an N dangling bond (backed by three Ga) with added H near the interface of Si3N4 on the polar faces of GaN, 1.0 Å into the GaN from interface 2, the N face, (000-1), of GaN against Si3N4
functional: r2SCAN
remark: one site in one model; a lower structure may be missing; not checked against measurements
passivation reaction energy relative to H2 molecules, with the Fermi level at GaN midgap (negative if exothermic): -2.02 eV

As on Si's site with added H near the interface of SiO2 on Si0.75Ge0.25(001) strained to Si, 3.5 Å into the Si0.75Ge0.25 from interface 1
functional: r2SCAN
remark: one site in one model; the passivant doesn't stay bonded at the defect; its depth differs with its charge; not checked against measurements
passivation reaction energy relative to H2 molecules, with the Fermi level at Si0.75Ge0.25 midgap (negative if exothermic): 0.91 eV

V_O + 2H defect close to the β-Ga2O3(-201)/amorphous Al2O3 interface, 3.3 Å on the β-Ga2O3 side of interface 1
functional: HSE06
remark: one site in one model; includes a wider rearrangement of the stack; its depth differs with its charge; not checked against measurements
passivation reaction energy (negative if exothermic) exchanging atoms with H2 molecules (Fermi level at mid-gap of β-Ga2O3): -1.28 eV

O on C's site with added H near the interface of nitrided SiO2 on the polar faces of 4H-SiC, 0.9 Å into the 4H-SiC from interface 1, the Si face, (0001), of 4H-SiC against nitrided SiO2
functional: HSE06
remark: one site in one model; not checked against measurements
reaction energy ΔE for passivation with H2 molecules as the atom reservoir (ΔE < 0 if exothermic, E_F at midgap in 4H-SiC): -0.24 eV

B on Si's site with added H near the interface of pseudomorphic Si0.75Ge0.25 on Si(001), 3.4 Å into the Si from interface 1
functional: HISS
remark: one site in one model; not checked against measurements
passivation reaction energy relative to H2 molecules, with the Fermi level at Si0.75Ge0.25 midgap (negative if exothermic): 0.57 eV

missing O atom with H added, near the boundary of amorphous HfO2 on amorphous SiO2, depth in a-HfO2 = 5.5 Å, relative to interface 1
functional: HISS
remark: one site in one model; a lower structure may be missing; the passivant doesn't stay bonded at the defect; not checked against measurements
ΔE of the passivation reaction with H2 molecules as reference, E_F = midgap of a-HfO2 (ΔE < 0 exothermic): -0.97 eV